ordered SrPbSi$_{0.5}$Ge$_{0.5}$ in Pmn2$_1$, no. 31 / HSE06 hybrid DFT (remark: doubtful: it includes the strain energy of another functional's geometry) / mixing energy relative to SrPbSi and SrPbGe in the Pnma structure 0.449 meV per atom